Simulation summary

[optB88-vdW] Ta3WSi2 (space group C2): theoretical band gap = 0.0 eV
[rVV10] HfZrSe2Te2 (space group P2/m), +1.2% uniaxial strain along [001]: theoretical band gap = 0.0 eV